Computed values

InAu₂Sb [R-3m], +2.4% uniaxial strain along [1-100], other dimensions held by HSEsol -> average DOS within approximately ±0.2 eV of the Fermi level 0.383 states/eV per atom, mean magnitude of the group velocity on the Fermi surface 12.35 10⁵ m/s, strain energy 4.743 meV atom⁻¹, longitudinal stress in uniaxial tension (+) or compression (−) 2.825 GPa
CrPdNi4 [F-43m], on the lattice of WPdNi4 by r2SCAN+rVV10 -> average DOS within approximately ±0.2 eV of the Fermi level 1.718 states/eV per atom, spin polarisation near the Fermi level 1.21 %, largest on-site spin moment 3.382 μB
Zr₂TiCu [P4/mmm] by r²SCAN -> average DOS within approximately ±0.2 eV of the Fermi level 0.755 states/eV per atom, mean magnitude of the group velocity on the Fermi surface 2.958 10⁵ m/s, VRH shear modulus G 47.33 GPa, aggregate Young's modulus Y (VRH) 124.6 GPa, C11 178.7 GPa, C12 62.42 GPa
CoNi4Al5 [P4/mmm] by rSCAN -> average DOS within approximately ±0.2 eV of the Fermi level 0.429 states/eV per atom
ordered GaAs₀.₄Sb₀.₆ [R-3m] by r²SCAN -> average DOS within approximately ±0.2 eV of the Fermi level 0.455 states/eV per atom
Ca₄ZnIn [P4/mmm] by r²SCAN -> average DOS within approximately ±0.2 eV of the Fermi level 0.687 states/eV per atom, free-carrier plasma energy averaged over all directions 4.236 eV, in-plane Drude plasma frequency 4.288 eV, unscreened plasma frequency along c 4.128 eV, ρ_0λ averaged over transport directions 16.28 10⁻¹⁶ Ω m², in-plane ρλ product 16.54 10⁻¹⁶ Ω m²
Zr₂TaC₂N [I4/mmm] by r²SCAN -> average DOS within approximately ±0.2 eV of the Fermi level 0.268 states/eV per atom, free-carrier plasma energy averaged over all directions 6.328 eV, in-plane Drude plasma frequency 6.453 eV, unscreened plasma frequency along c 6.069 eV, ρ_0λ averaged over transport directions 10.54 10⁻¹⁶ Ω m², in-plane ρλ product 10.32 10⁻¹⁶ Ω m²
EuVNiAs₂ [I-4m2] by PBEsol+SOC -> average DOS within approximately ±0.2 eV of the Fermi level 0.941 states/eV per atom, largest on-site spin moment 6.506 μB, maximum absolute local orbital moment 0.289 μB